Within RPBE at r2SCAN's lattice, a defect pair of a Ti-on-In substitution and a N-on-O substitution (Ti_{In}–N_{O}) in cubic indium sesquioxide (charge state 0, C1 symmetry) (remark: the structure may be metastable in r2SCAN) is found to have a bond length N-Ti (at the defect) of 1.855 Å.